Calculated properties

crystal & space group & case & method & remark & result \\
\hline
rutile SnO2 & P42/mnm & N on O's site next to N on O's site, charge 0, spin 1, about C2h symmetry, nucleus: Sn with 5 O at 2.03 to 2.08 Å and 1 N at 2.10 Å, 2.1 Å from the atom with the most spin, mean of 2 alike & PBEsol on HSE06 geometries & the isotropic part lacks core polarization & a_iso(¹¹⁹Sn) 152 MHz; ¹¹⁹Sn dipolar hyperfine coupling T (A∥ = a_iso + 2T) 3.37 MHz \\
the reaction CHCHCHCHCO* + O* → CCHCHCHCO* + OH* on Pt(111) & - & - & optB88-vdW//rev-vdW-DF2 & the same calculation in rev-vdW-DF2 missed its lab check & activation energy E_a (reference: reactants adsorbed separately) 1.49 eV \\
OH-terminated amorphous Al₂O₃ (7.2 OH nm⁻²) & - & N atom (bonded to C and W) of intact adsorbed W(NtBu)2(NMe2)2, coverage = 0.45/nm2 & PBEsol ΔSCF on r2SCAN+rVV10 geometries & not checked against measurements; one small patch, and a learned potential made the glass; the surface is metastable, as it has a lower form; at best metastable, as a reacted form is lower & core-level N 1s binding-energy shift (relative to N bonded to C and W in gaseous W(NtBu)2(NMe2)2) 0.66 eV \\
a 2-atom Bi cluster on bare InP(110) & - & unreacted with the surface & r2SCAN+rVV10 & this method missed its lab check & heaped or upright minus flat-lying energy difference 0.89 eV \\
a-InGaZnO (In:Ga:Zn = 2:1:2) & - & 28 Zn atoms, defect-free, melt-quenched sample 6 & LAK on r2SCAN geometries & such values missed their lab check; a learned potential made the glass & average absolute nuclear quadrupole coupling constant C_Q of ⁶⁷Zn across all sites 19.3 MHz; magnitude of the ⁶⁷Zn quadrupole coupling constant C_Q averaged over the 23 atoms with 4 O nearest neighbors 18.5 MHz; magnitude of the ⁶⁷Zn quadrupole coupling constant C_Q averaged over the 5 atoms with 5 O nearest neighbors 23.2 MHz \\
TaSi₂(10-12) surface reaction SiH₂Cl₂* → SiH₂Cl* + Cl* (Si-terminated slab, 11.8 at./nm² of preadsorbed Si) & - & slab area 1.53 × 10⁻¹⁴ cm² per cell & RPBE//rev-vdW-DF2 & it binds differently on the clean surface & transition-state energy relative to that on the clean surface, both referenced to the gas phase 0.86 eV \\
Sn interstitial in hydrogenated amorphous silicon carbonitride (a-SiCN:H, 21 at.% H) & - & charge state +2, E_F at midgap, averaged over the lowest-energy site of each cell & DD-PBE0 on r2SCAN geometries & not checked against measurements; the glass is a bond-switching model; the guest binds to a flaw of the glass in some cells; the glass settled further in some cells & E_sol (ref. free Sn atom) -1.24 eV \\
alpha-cristobalite SiO₂ (101) surface carrying 4.9 × 10¹⁴ single silanols/cm² & - & band of the symmetric C-H stretch of CH3 bonded to N (2 modes per cell) at the reacting site after the step O-HfCl3* + Me2NNH2 → O-HfCl2(NHNMe2)* + HCl (earlier: HfCl4 binds at O-H and loses Cl as HCl), computational cell 1.6 nm² in area & r2SCAN+rVV10 & such values missed their lab check in r2SCAN+rVV10; the product may have lower forms & mean harmonic wavenumber weighted by IR intensity 2993 cm^-1; anharmonic frequency (Morse estimate) 2867 cm^-1; ν̃_harm with H replaced by ²H 2154 cm^-1 \\
a-InGaZnO (In:Ga:Zn = 1:3:2) & - & Ga atom (bonded to 4 O; 3.54 Å from the defect) at an O vacancy with one H 2.5 Å away (charge -1; as H on metal; the missing O was bonded to 2 In, 1 Ga and 1 Zn; the metals nearest to the vacant site are In at 1.8 Å, In at 1.9 Å, Ga at 2.3 Å, Zn at 2.5 Å and Zn at 3.7 Å) & LAK on r2SCAN geometries & such values missed their lab check; a learned potential made the glass; metals trap two of the electrons, and in HSE06 such forms are almost never as stable as charge +1 & NQCC C_Q for Ga-71 -8.8 MHz \\
oxygen interstitial in a-InGaZnO₄ & - & site where it relaxes to a peroxide ion in the 0 charge state, with one O coordinated to Ga at 1.95 and 2.16 Å and the other to Zn at 1.99 Å and Ga at 2.03 Å & HSE & a learned potential made the glass; not checked against measurements, and a related check on crystals missed; the RPA puts such levels lower in energy; one site in one model; includes a lasting rearrangement of the glass & transition level (2-/0) below E_c 0.61 eV \\
MoN (molybdenum mononitride) & Pnma & Pt diffusion by exchange with a vacancy, replacing molybdenum, paired with a molybdenum vacancy, with b < c < a & optB86b-vdW on r2SCAN geometries & not checked against measurements; the perfect host can distort, which makes this less sure; a structure wasn't relaxed in its final electronic state; activation energies built on it missed their lab check & migration barrier E_m (∥ [010]) 2.95 eV; upper bound on E_m for in-plane migration in (100) 3.11 eV; upper bound on the barrier to 3D long-range migration, E_m 3.19 eV \\
hydroxylated wurtzite ZnO(0001), with 5.6 bridging OH per nm² & - & surface O atom (bonded to H and Zn, and to Zn of the adsorbate; donating an H bond to O; 0.6 Å above the adsorbate-free surface's top heavy atom; one of 2 alike) beside reacted ZnEt2 (split into C2H5Zn (on O) and C2H5 (on Zn)), coverage 0.92 per nm² & r2SCAN+rVV10 & the slab has an unscreened polarization field; other products may be lower & O-H bond distance 0.97 Å; O-Zn bond distance 1.96 Å; O–Zn(ads) bond length 1.89 Å; H···O distance of the donated hydrogen bond 1.97 Å \\
zinc blende AlN with Mg on 18.8% of the cation sites and compensating vacancies on 6.25% of the N sites & - & stress-free, one quasi-random Al39Mg9N45 cell & r2SCAN+rVV10 & - & volume per cation 22.05 Å^3 \\
tetragonal SrTiO3 & I4/mcm & Mn on Ti's site, charge -2, spin 5/2, about Ci symmetry, nucleus: Ti with 6 O at 1.81 to 2.03 Å, 3.88 Å from the atom with the most spin, mean of 4 alike & HSE & not checked against measurements; some of the distortion may be the host's own & quadrupole coupling constant eQV_zz/h for titanium-47 -24.3 MHz; η_Q 0.24 \\
adsorbate-free Ge(100) reconstructed p(2×2) with buckled dimers & - & reaction SiH2Cl2 → SiH2Cl* + Cl* (dissociative adsorption), slab model with a 1.28 nm² lateral cell & RPBE//r2SCAN+rVV10 & r2SCAN+rVV10 missed its lab check on barriers; a barrierless path may exist & ΔE‡ (from the adsorbed state) 0.39 eV; TS energy vs. separated reactants 0.57 eV; barrier for the reverse reaction 1.13 eV; overall kinetic barrier (largest cumulative energy climb between any state and a later one) 0.57 eV \\
rock-salt zirconium nitride & - & vacancy-mediated Ge diffusion on the Zr sublattice, path: the lowest for long-range travel & r²SCAN & not checked against measurements & diffusion energy barrier 2.88 eV \\
clean aluminum (111) surface & - & ordered monolayer of the alkyne C6H10 (R-C≡CH → RCC* + ½ H2, R = butyl), Γ = 4.84 molecules nm⁻², 1/cell & optB88-vdW on rev-vdW-DF2 geometries & not checked against measurements; noisy by about 0.05 eV & work function of the surface without the monolayer 4.26 eV \\
pristine (0001) facet of β-phase Si₃N₄ & - & N atom (bonded to 2 C and Hf, and to Si of the surface; one of 3 alike) of intact adsorbed Hf(NEtMe)4, coverage = 0.67/nm2 & r2SCAN+rVV10 & the surface is metastable, as it has a lower form; partly dissociated, with a bond stretched by over 18% & smallest bond length d(N–C) 1.49 Å; maximum N–C bond length 1.50 Å; N-Hf bond distance 2.50 Å; d(N–Si_surf) 1.82 Å; Δz above the uppermost heavy atom of the adsorbate-free surface 1.4 Å \\
initially clean Si(100)-p(2×2) buckled-dimer surface with Cl at a coverage of 10.2 × 10¹⁴ cm⁻² & - & one impact of a neutral 15 eV Ar atom, along the surface normal, aimed 0.1 Å off the outermost atom (Cl), line of flight 0.10 Å from Cl located 1.0 Å above the top and 1.68 Å from Si at the top, substrate at 0 K, depths positive below the host's highest atom, negative above & r2SCAN molecular dynamics & one trajectory, not a mean & projectile–nearest-atom separation at 107.2 fs 3.32 Å; projectile–nearest-atom separation at 149.2 fs 3.69 Å; projectile–nearest-atom separation at 233.2 fs 3.91 Å; projectile–nearest-atom separation at 359.2 fs 3.71 Å; projectile–nearest-atom separation at 485.2 fs 3.67 Å; projectile–nearest-atom separation at 569.2 fs 4.03 Å \\
monoclinic HfO₂(001) slab supported on non-crystalline SiO₂ & - & Hf atom (bonded to 5 O at 1.94 to 2.35 Å; 1.9 Å from the defect's centre; 1.3 Å into the monoclinic HfO2 from the interface) at an O vacancy (charge -1; spin moment 1 μB; 2.5 Å into the monoclinic HfO2 from the interface) in a stack & HSE06 ΔSCF & atoms' shifts narrowly missed their lab check; one small model of the interface; the mean of any spin-split line; the frozen core made Hf's shifts 21% too large in test molecules & E_B(Hf 4f, with defect) − E_B(Hf 4f, same atom without defect) -1.92 eV \\
reaction Ni(CH2CHCH2)(Cp)* → Ni(CH2CCH2)(Cp)* + H* on Ni-terminated δ-Ni2Si(100) (axes b < a < c) & - & - & harmonic transition-state theory on RPBE//rev-vdW-DF2 & an adsorbate's ring lies on the surface, and has nearly left its metal; the barrier may be too low, as DFT didn't follow the whole path; DFT didn't follow the whole path & log10(k_1/s⁻¹), forward step, T = 200 °C -2.9; log10(k_1/s⁻¹), forward step, T = 300 °C -0.1; log10(k_1/s⁻¹), forward step, T = 400 °C 1.9; common logarithm of the rate constant of the back reaction in s⁻¹ per site, at 300 °C and unit coverages 2.4 \\
pristine (010) facet of β-phase Ga₂O₃ & - & surface O atom (bonded to 2 Ga, and to B of the adsorbate; 0.9 Å above the adsorbate-free surface's top heavy atom) beside reacted B2H6 (split into B2H5 (on O) and H (on Ga)), coverage = 0.73/nm2 & r2SCAN on r2SCAN+rVV10 geometries & the surface is metastable, as it has a lower form; other products may be lower & Bader charge on O in the ground state -1.43 e; Bader charge of O with the core hole (hole charge included) -0.86 e \\
Al8SbAs7 & F-43m & P on Sb's site, an ordered alloy, with the pure elements as reservoirs & r2SCAN with HSE06 band edges & not checked against measurements & formation energy (E_F = E_g/2) -1.31 eV; equilibrium charge state for a mid-gap Fermi level 0.00 e \\
HfO₂ (hafnia) & Pca2₁ & Hf-site La, charge 0, spin 1/2, about C1 symmetry, nucleus: O with 1 O at 2.08 Å and 4 Hf at 2.19 to 2.32 Å, 2.08 Å from the atom with the most spin & DD-PBE0 on HSE06 geometries & a lower, rearranged state exists; the electron may be partly the host's own & Fermi contact hyperfine coupling a_iso of ¹⁷O -66.7 MHz; ¹⁷O dipolar hyperfine coupling T (A∥ = a_iso + 2T) -64.3 MHz; ¹⁷O quadrupole coupling constant -6.24 MHz; Voronoi spin population of the atom 0.391 electrons \\